Q: What does N12 give for Ga5Al3Se7S [P3m1]?
A: The computed smallest direct gap is 0.905 eV.

In experiments on AgBiTe2 (rocksalt (B1), Fm-3m), the band gap is 0.3 eV.
Task: estimate the GGA-PBEsol result for AgBiTe2 [R-3m, no. 166] (started as R-3m).
Answer: computed E_gap 0.00 eV

Q: What does r2SCAN+D3(BJ) give for Zr2TaTe6 [C2/m] (+3% shear strain between [100] and [010])?
A: The average nearest-neighbor distance is 2.841 angstrom, the shortest Zr–neighbor distance in the first coordination shell is 2.871 angstrom and the maximum first-shell bond length around zirconium is 2.897 angstrom.

Q: What does GGA-PBEsol give for WNi5PtCu5 [Cm, no. 8]?
A: The average volume per atom is 11.6 Å3/atom.

Q: What does r2SCAN meta-GGA give for MoCu [Pmma]?
A: The lattice parameter a is 4.361 angstrom, the b-axis lattice constant is 2.626 angstrom, the cell length c is 4.753 angstrom, the calculated density is 9.732 g cm⁻³, the average nearest-neighbor distance is 2.600 angstrom and the smallest separation between any molybdenum atom and another atom is 2.626 angstrom.

Q: What does r2SCAN meta-GGA give for Co5Ni3Mn2 [Amm2, no. 38]?
A: The magnetic moment per atom is 1.68 Bohr magnetons per atom.

Q: What does r2SCAN meta-GGA give for La2Ni2Au [Cmmm]?
A: The lattice parameter a is 3.969 angstrom, the b-axis lattice constant is 13.95 angstrom, the cell length c is 3.865 angstrom, the calculated density is 9.193 g cm⁻³, the average nearest-neighbor distance is 2.705 angstrom and the shortest Au–neighbor distance in the first coordination shell is 2.764 angstrom.

Task: estimate the DFT-LDA result for C4H8N10O8 [P-1, no. 2] (-0.8% biaxial strain in the (010) plane).
Answer: computed E_gap 2.60 eV